Calculated properties

Calculations on a surface Zn atom (bonded to 3 O, and to Cl of the adsorbate; 1.7 Å below the adsorbate-free surface's top heavy atom) beside reacted Si2Cl6 (split into Cl5Si2 (on O and Zn) and Cl (on Ga)) on bare amorphous InGaZnO4 (coverage 0.86 per nm²) with r2SCAN+rVV10 (remark: one small patch, and a learned potential made the glass; other products may be lower) yield a min. Zn-O bond distance of 1.88 angstrom, a distance from Zn to its farthest bonded O neighbor of 1.97 angstrom and a distance from surface Zn to the bonded Cl atom of the adsorbate of 2.48 angstrom.
With r2SCAN+rVV10, we obtain for a surface Zn atom (bonded to 3 O; 0.3 Å below the surface's top heavy atom; one of 8 alike) of bare wurtzite ZnO(10-10) a min. Zn-O bond distance of 1.84 angstrom and a distance from Zn to its farthest bonded O neighbor of 1.91 angstrom.